mBEEF gives SnW2Se4Te2 (P3m1) (remark: doubtful: it includes the strain energy of another functional's geometry) a formation energy from the elements of -0.22 eV atom⁻¹. vdW-DF-cx predicts that Sc4Au3Cu (P4/mmm) (+1.5% biaxial strain in the (001) plane, other dimensions held) has a calculated Eg of 0.00 eV. PET-OMAD-S (machine-learned potential) predicts that BiMgKI6 (P312) (+0.5% biaxial strain parallel to (0001)) has an atomic volume of 42.8 Å3/atom. EAM (force field) gives Cu2Ag3Co2 (C2/m) a lowest q = 0 optical phonon frequency ν_opt (minus sign if imaginary) of 91.00 cm⁻¹. SCAN+rVV10 gives CrTa11 (Cmmm) (+1.6% biaxial strain parallel to (001)) a D(E) averaged from about 0.4 eV below to about 0.4 eV above EF of 1.244 states/eV per atom. r2SCAN meta-GGA gives Cs3H2F (Cmcm) a calculated Eg of 3.01 eV. SG4 predicts that SrPtSn2Ge (I4mm) has a D(E) averaged from about 0.2 eV below to about 0.2 eV above EF of 0.268 states/eV per atom. vdW-DF2 gives HgFe8 (I4/mmm) a D(E) averaged from about 0.2 eV below to about 0.2 eV above EF of 0.870 states/eV per atom, a spin polarization near the Fermi level of -18.71 % and a maximum local spin moment of 2.450 μB. r2SCAN meta-GGA predicts that SnNbS2Se2 (P-3m1) has a D(E) averaged from about 0.2 eV below to about 0.2 eV above EF of 0.358 states/eV per atom. GGA-PBEsol gives Co2Cr (Cmcm) (+2% (001) biaxial strain, out-of-plane dimension fixed) a D(E) averaged from about 0.2 eV below to about 0.2 eV above EF of 1.166 states/eV per atom, a total energy per atom referenced to zero strain of 17.03 meV atom⁻¹ and an average in-plane stress (tensile positive) of 12.55 GPa. PET-MAD-S 1.6 (machine-learned potential) predicts that LiAg9 (Pmmm) has a formation energy from the elements of -0.04 eV atom⁻¹. PET-OMat-S (machine-learned potential) gives CuTa2O6 (P42/mnm) (-3% uniaxial strain along [110]) an atomic volume of 11.6 Å3/atom.